DFT results

Mg3Zn2Sn [P4/mmm, no. 123], (110) slab, film thickness 7.0 Å | PET-MAD-S 1.6 (machine-learned potential) | surface energy: 0.71 J/m2
HfNb2Ga2 [P4/mbm, no. 127], (100) slab, film thickness 7.0 Å | PBEsol | surface energy: 2.69 J/m2